DFT results

* WPt9In2 (P4/mmm), neutral vacancy on the Pt sublattice (site 2 of 4), 24-atom cell, chemical potentials of the pure elements: GGA-PBEsol defect formation enthalpy ΔH_f 0.85 eV
* Mg2ZnO3 (Cmmm), (010) facet, t_film = 19.1 Å: r2SCAN-L valence band maximum below the vacuum level 4.39 eV
* Cd2HgSe2Te (Cm), (010) facet, t_film = 8.8 Å: HSE calculated E_g 1.83 eV
* Ba8Pt3S (R-3m), Sr incorporated on the Ba sublattice (next to 2 Pt and 1 S), 12.5% Sr doping: HSE density of states within about 0.4 eV of the Fermi energy 0.589 states/eV per atom
* In5GaAs2Sb4 (Pm), Ge incorporated on the Sb sublattice (site 4 of 4), 1 in every 8 substituted: r2SCAN+SOC density of states within about 0.4 eV of the Fermi energy 0.469 states/eV per atom
* Ta2NbWCo2 (Fmm2): HSE volume per atom 14.9 Å3/atom
* FePt2Zn (P4/mmm), (110) facet, t_film = 5.9 Å: r²SCAN surface energy σ 2.01 J/m2
* GaSi2GeC3N (Pm): r²SCAN conduction-band effective mass 0.45 m_e
* ordered Mg0.8Zn0.2Y (P4/mmm), (101) facet, t_film = 10.8 Å: r²SCAN surface energy σ 1.12 J/m2
* C2A (Ima2), Ti incorporated on the Ca sublattice, 1 in every 8 substituted: BEEF-vdW (remark: doubtful: it includes the strain energy of another functional's geometry) ΔE_sub 2.94 eV
* cubic lanthanum sesquioxide (Ia-3), Ta incorporated on the La sublattice (site 1 of 2), 1 in every 16 substituted: r²SCAN (remark: doubtful) ΔE_sub 4.11 eV
* KH3Cu2P2O8F2 (C2/m), neutral F interstitial, 36-atom cell: GGA-PBEsol calculated widest DOS gap near the Fermi level E_F 2.862 eV, calculated energy gap between occupied and unoccupied states 0.000 eV
* Ir8Pt (I4/mmm), (101) surface, 13.9 Å film: MS-B86bl work function Φ 5.21 eV
* Cu2CdSiSe3Te (Cm): HSE heat of formation -0.47 eV per atom
* Ru2Ir (P-3m1), (10-10) facet, t_film = 7.0 Å: MACE-MPA-0 (machine-learned potential) surface energy σ 2.80 J/m2
* YLu2Ni3In3 (Amm2): GGA-PBEsol volume per atom 18.9 Å3/atom